First-principles data

Calculations on the B-H interstitial pair in Mo (Im-3m) (supercell size: 108 sites) with PBEsol on rescaled r2SCAN geometries (remark: not checked against measurements) yield a binding energy of the lowest-energy configuration found (positive = attractive) of 0.086 eV.